When Co3Ni2Cu2 [R3m] is calculated with r2SCAN, the energy of formation is 0.04 eV/atom.
When LuZnF5 [C2/c, monoclinic] is calculated with r2SCAN, the volume is 14.2 Å³/atom.
When NaCrSe2 (R-3m) is measured, the ordered moment is 2.36 μB (for Cr, powder neutron diffraction). We ran MGGAC on NaCrSe2 [P-3m1, trigonal] and found that its hole mass (harmonic mean over directions) is 0.689 m_e and its largest spin moment on one atom is 3.106 μB.
We ran rev-vdW-DF2 on PtMo2Se2Te4 [P-6m2, hexagonal] and found that its volume is 25.1 Å³/atom.
When ZrPt4S7Se3 [P3m1, trigonal] ((0001) biaxial strain, ε = +0.8%) is calculated with HSE06, the theoretical smallest direct gap is 1.121 eV.
We ran HSE06 on MgMnSe2 [P-4m2, tetragonal] and found that its net moment is 1.25 μB/atom.
We ran MACE-MPA-0+D3(BJ) (machine-learned potential) on boron sulfide (B2S3) [P3_121, trigonal] and found that its bulk modulus is 30 GPa.
We ran BEEF-vdW on Sr2Mn4Si3Ge [Amm2] (at 6 GPa) and found that its net moment is 0.75 μB/atom.
When Ta4ReWMnCu [Pmm2, orthorhombic] is calculated with PBEsol, the theoretical band gap is 0.00 eV.
When MnAlB [Cmmm, orthorhombic] is calculated with PBEsol, the energy of formation is -0.43 eV/atom.
We ran PBEsol on V8CrMn [C2/m, monoclinic] and found that its lowest optical phonon at the zone centre (negative if imaginary) is 135.1 cm⁻¹.
When C18H10F2N2Te4 [P-1, triclinic] is calculated with rVV10, the energy of formation is -0.06 eV/atom.